Simulation summary

Calculations on ZrAuGa (001) [Pnma, no. 62] (11.8 Å film) with r2SCAN yield a WF of 4.05 eV. Calculations on the (11-20) surface of CaNiO3 [R-3c] (8.0 Å film) with r2SCAN+rVV10 yield a WF of 6.46 eV. Calculations on Mg4YPt5 (110) [P4/mmm, no. 123] (9.4 Å film) with rev-vdW-DF2 yield a WF of 4.32 eV. With r2SCAN, we obtain for a (10-10) film of K2AlF6 (about 10 Å thick (on the ordered crystal's own axes)) a WF of 7.79 eV. Calculations on MoIr8 (100) [I4/mmm, no. 139] (8.1 Å film) with r2SCAN yield a WF of 4.78 eV. With MS0, we obtain for Pd4Au5 (110) [I4/mmm, no. 139] (12.0 Å film) a WF of 5.27 eV. With r2SCAN, we obtain for a slab cut parallel to the (010) plane of TaWSi (about 9 Å thick ({100} on the underlying tetragonal axes)) a WF of 3.98 eV. Calculations on the (110) surface of Mn2Fe2PdNi3 [P4/mmm] (5.6 Å film) with r2SCAN yield a WF of 4.46 eV. With r2SCAN+SOC, we obtain for TiRu2Ge (110) [Fm-3m, no. 225] (6.4 Å film) a WF of 4.36 eV. Calculations on Ni3Sb2As2 (010) [P2_1/c, no. 14] (15.9 Å film) with LDA yield a WF of 4.88 eV. With r2SCAN, we obtain for the (11-20) surface of La2PtAl [R3m] (11.3 Å film) a WF of 3.20 eV. Calculations on Rh3Al (100) [I4/mmm, no. 139] (7.6 Å film) with PBEsol yield a WF of 4.93 eV.